Simulation summary

| compound | space group | system | functional | transition level above valence band (+3/+2) [eV] | transition level below conduction band (+3/+2) [eV] | transition level above valence band (+2/+1) [eV] | transition level below conduction band (+2/+1) [eV] | transition level above valence band (+1/-3) [eV] | transition level below conduction band (+1/-3) [eV] |
|---|---|---|---|---|---|---|---|---|---|
| wolframite-type indium vanadate | P2/c, no. 13 | Va_In | HSE06 | 0.05 | 2.99 | 1.26 | 1.77 | 1.60 | 1.43 |